Ge4SeS3 (P-1), Bi on Se's site, an ordered alloy, with the pure elements as reservoirs / r²SCAN+rVV10 with HSE06 band edges (remark: not checked against measurements) / defect formation energy at mid-gap 1.87 eV / preferred defect charge q with the electron chemical potential at mid-gap -1 e
amorphous WO3, reaction W-O + H2S → W-SH + H-O of one molecule with one W-O bond, at one 1.7 Å bond picked for a low product, with the attacked W bonded to 4 O, and the leaving O to 1 W / r²SCAN on r²SCAN+rVV10 geometries (remark: the same calculation in r2SCAN+rVV10 missed its lab check on reaction energies; a learned potential made the glass; its cells are open ones, with large voids; the search is unsure in glasses with a metal; the attacked bond doesn't fully break) / reaction energy ΔE referenced to the isolated molecule and the bare glass, negative if favorable -0.74 eV